{"formula": "Ni2Te", "sg": "Cmcm", "xc": "r2SCAN-L", "density of states within about 0.2 eV of the Fermi energy [states/eV per atom]": 1.230}